First-principles data

- LaGaAl (Pnma): r2SCAN meta-GGA plasma frequency 2.47 eV, rms Fermi velocity 3.12 ×10⁵ m/s, resistivity times mean free path 26.8 ×10⁻¹⁶ Ω m², lowest plasma frequency 2.16 eV, highest plasma frequency 2.64 eV, resistivity times mean free path along best axis 23.3 ×10⁻¹⁶ Ω m²
- In2BiSe (I4_1/amd): r²SCAN+rVV10 plasma frequency 5.06 eV, rms Fermi velocity 9.58 ×10⁵ m/s, resistivity times mean free path 19.6 ×10⁻¹⁶ Ω m², lowest plasma frequency 4.72 eV, highest plasma frequency 5.22 eV, resistivity times mean free path along best axis 18.0 ×10⁻¹⁶ Ω m²
- CeNi2Zn (P6_3/mmc): r2SCAN meta-GGA plasma frequency 1.86 eV, rms Fermi velocity 1.39 ×10⁵ m/s, resistivity times mean free path 23.7 ×10⁻¹⁶ Ω m², lowest plasma frequency 1.59 eV, highest plasma frequency 1.98 eV, resistivity times mean free path along best axis 21.3 ×10⁻¹⁶ Ω m²
- PdAu6 (P4/mmm): r2SCAN meta-GGA plasma frequency 6.27 eV, rms Fermi velocity 10.1 ×10⁵ m/s, resistivity times mean free path 13.1 ×10⁻¹⁶ Ω m², lowest plasma frequency 6.13 eV, highest plasma frequency 6.33 eV, resistivity times mean free path along best axis 13.1 ×10⁻¹⁶ Ω m²
- ScTi3Co4 (P4/mmm): r2SCAN meta-GGA plasma frequency 4.14 eV, rms Fermi velocity 4.49 ×10⁵ m/s, resistivity times mean free path 13.4 ×10⁻¹⁶ Ω m², lowest plasma frequency 4.11 eV, highest plasma frequency 4.19 eV, resistivity times mean free path along best axis 13.4 ×10⁻¹⁶ Ω m²
- TbScGe (I4/mmm): r2SCAN meta-GGA plasma frequency 2.28 eV, rms Fermi velocity 2.92 ×10⁵ m/s, resistivity times mean free path 29.5 ×10⁻¹⁶ Ω m², lowest plasma frequency 1.52 eV, highest plasma frequency 2.57 eV, resistivity times mean free path along best axis 23.3 ×10⁻¹⁶ Ω m²
- LaPdCuSi2 (I-4m2): r2SCAN meta-GGA plasma frequency 5.42 eV, rms Fermi velocity 7.47 ×10⁵ m/s, resistivity times mean free path 12.7 ×10⁻¹⁶ Ω m², lowest plasma frequency 4.97 eV, highest plasma frequency 6.24 eV, resistivity times mean free path along best axis 9.51 ×10⁻¹⁶ Ω m²
- CuInZrTeSe2 (Cmcm): r²SCAN+rVV10 plasma frequency 0.26 eV, rms Fermi velocity 2.03 ×10⁵ m/s, lowest plasma frequency 0.11 eV, highest plasma frequency 0.33 eV